First-principles data

| Formula | Symmetry | System | Method | Calculated bandgap [eV] | experiment |
|---|---|---|---|---|---|
| Li₂WO₃(TeO₃) | P2₁/c, no. 14 | - | r2SCAN+rVV10 | 3.95 | - |
| Ba₄Ga₄SnSe₁₂ | P-42₁c, no. 114 | r2SCAN+rVV10 optimized structure | LAK | 2.29 | band gap 2.16 eV (tetragonal) |